First-principles data

compound; space group; case; functional; remark; result; experiment
orthorhombic TiNiSi(010) slab; Pnma; 5.5 Å thick layer; SevenNet-0 (machine-learned potential); -; surface formation energy 1.9 J m-2; -
SnGeS2Se2; Pm; -; r2SCAN+rVV10; -; orientationally averaged effective hole mass (harmonic average) 0.555 mₑ; -
TiSnSe4O12; P-1; -; r2SCAN+rVV10; -; CBM effective mass 2.40 mₑ; -
zirconium nitride ZrN; P6_3/mmc; (10-10) facet, 8.2 Å thick layer; PBEsol; -; workfunction 3.4 eV; ZrN (Fm-3m): work function 3.9 eV
beta-Cu2HgI4(101) slab; -; 5.4 Å thick layer; PBEsol; -; ionization potential (IP) 5.3 eV; -
AuSn2 intermetallic; Fm-3m; (111) facet, 7.7 Å thick layer; revPBE; doubtful; N(E) within ~0.2 eV of E_F 0.433 states/eV per atom; -
cadmium nickel titanium telluride CdNiTiTe4; R3m; sheet, 1L; SevenNet-0 (machine-learned potential); doubtful: it includes the strain energy of another functional's geometry; E_f -0.4 eV atom⁻¹; -
ordered Cd0.5Zn0.5S; R3m; -; PBEsol; -; E_f -0.7 eV atom⁻¹; -
Ni4GeSi; Pmn21; (100) surface, 3.7 Å film; PBEsol; -; surface formation energy 2.0 J m-2; -
WMoGeSi3; Amm2; W_Ge (q = 0) defect, periodic cell with 36 atoms; PBE; -; "average outward relaxation of the first-neighbor shell around the defect -0.001 Å; max. displacement of host atoms 0.044 Å"; -
LuAl3; P63/mmc; (0001) surface, 6.9 Å film; LDA; doubtful: it includes the strain energy of another functional's geometry; surface formation energy 1.4 J m-2; -
NaYAsBr(11-20) slab; R3m; 8.2 Å thick layer; r2SCAN+rVV10; -; CBM depth below vacuum 2.5 eV; -
Ga4AlP5; I-4m2; (100) surface, 7.8 Å film; RPBE; -; ionization potential (IP) 5.2 eV; -
indium arsenide InAs; -; Si_In defect, x_Si = 6.25%; PBE; -; calculated energy gap between occupied and unoccupied states 0.000 eV; -
HgZn5SeTe5; P3m1; Li_Zn defect (site 2 of 5), substituted fraction x = 1/15; SevenNet-l3i5 (machine-learned potential); -; ΔE_sub -0.9 eV; -
marcasite-type FeSe2; Pnnm; (100) surface, 21.2 Å film; SCAN; doubtful: it includes the strain energy of another functional's geometry; surface formation energy 1.8 J m-2; -
C40 TaSi2(0001) slab; -; 10.9 Å thick layer; PET-MAD-S 1.6 (machine-learned potential); -; surface formation energy 2.3 J m-2; -
In3GaSbP3; R3m; -; PBEsol; -; bulk modulus B_0 61 GPa; -
AgInSn; P3m1; (11-20) surface, 8.5 Å film; PBE+SOC; -; workfunction 4.1 eV; -
Ga3P2Sb; P3m1; (11-20) surface, 4.0 Å film; LDA; -; "mean distance to the closest neighbouring atom 2.326 Å; film thickness (nucleus to nucleus) 3.020 Å; shortest interatomic contact 2.269 Å"; -
Al2PAs; R3m; (11-20) surface, 3.9 Å film; PBEsol; -; ionization potential (IP) 5.9 eV; -
yttrium scandium gallium nitride Y2ScGaN4; Cm; (010) facet, 6.5 Å thick layer; PW91; -; CBM depth below vacuum 1.5 eV; -
ReWS2Se2; Pm; -; r2SCAN+rVV10; -; N(E) within ~0.4 eV of E_F 0.368 states/eV per atom; -
cotunnite (PbCl2); Pnma; (100) surface, 15.1 Å film; HSE06@PBE; -; calculated E_gap 3.8 eV; bulk PbCl2 (orthorhombic, Pnma): band gap 4.86 eV (5 K, from n=1 and n=2 excitons, assumed hydrogenic, exciton series)